{"formula": "O3 adsorbed on amorphous Ta2O5 with 4.7 OH per nm²", "case": "coverage 0.79 per nm², intact", "xc": "r2SCAN+rVV10", "remark": "the gap nearly closes, so it's sensitive to the cell and method; one small patch, and a learned potential made the glass; the surface is metastable, as it has a lower form", "Q_Bader(adsorbate), net [e]": -0.06, "change in vacuum level on adsorption [eV]": 0.20}
{"formula": "CO adsorbed on GaN(0001), Cl-terminated at θ = 3/4 with respect to top Ga", "case": "molecularly adsorbed at 0.95 per nm²", "xc": "r2SCAN+rVV10", "remark": "distant slab atoms move, so it may depend on the cell's size; the slab has an unscreened polarization field", "Q_Bader(adsorbate), net [e]": 0.02, "change in vacuum level on adsorption [eV]": 0.10}
{"formula": "HNEt2 adsorbed on bare monoclinic HfO2(-111)", "case": "coverage 0.76 per nm², intact", "xc": "r2SCAN+rVV10", "Q_Bader(adsorbate), net [e]": 0.08, "change in vacuum level on adsorption [eV]": -0.83}
{"formula": "O3 adsorbed on Rh(211) precovered with 1.7 hfac per nm²", "case": "1.78 nm² cell, hfac: hexafluoroacetylacetonate", "xc": "rev-vdW-DF2", "remark": "it may split as it lands; the layer has a lower arrangement that the search missed; the search may have missed a lower arrangement of the layer", "adsorbate net charge from Bader charge analysis [e]": -0.63, "adsorbate-induced work function change [eV]": 0.12, "highest unscaled harmonic adsorbate frequency ω_max [cm^-1]": 803}
{"formula": "Ru(EtCp)2 adsorbed on amorphous Al2O3 with 7.2 F per nm²", "case": "coverage 0.45 per nm², intact", "xc": "r2SCAN+rVV10", "remark": "one small patch, and a learned potential made the glass; the surface is metastable, as it has a lower form", "Q_Bader(adsorbate), net [e]": 0.08, "change in vacuum level on adsorption [eV]": -0.73}
{"formula": "SiH3N(CH3)2 adsorbate on the CoSi(100) slab with mixed Co–Si termination and a pre-existing adlayer of 4.3 PF3 units per nm²", "case": "A = 1.17 nm²", "xc": "rev-vdW-DF2", "remark": "an adsorbed state may be short-lived", "adsorbate net charge from Bader charge analysis [e]": 0.18, "adsorbate-induced work function change [eV]": -0.55, "highest unscaled harmonic adsorbate frequency ω_max [cm^-1]": 3062}
{"formula": "SiH4/C54-TiSi2(111) (Si termination, CH3 precoverage 10.3 nm⁻²)", "case": "A = 1.36 nm²", "xc": "rev-vdW-DF2", "remark": "the surface itself rearranges; the layer has a lower arrangement that the search missed; may include a further rebuilding of the surface", "adsorbate net charge from Bader charge analysis [e]": 0.00, "adsorbate-induced work function change [eV]": -0.02, "highest unscaled harmonic adsorbate frequency ω_max [cm^-1]": 2182}
{"formula": "Al(CH3)2* on acac-precovered NiAl(110) (mixed Al–Ni termination, 2.4 acac ligands/nm²)", "case": "1.64 nm² cell, acac: acetylacetonate", "xc": "rev-vdW-DF2", "adsorbate net charge from Bader charge analysis [e]": 0.63, "adsorbate-induced work function change [eV]": 0.04, "highest unscaled harmonic adsorbate frequency ω_max [cm^-1]": 3030}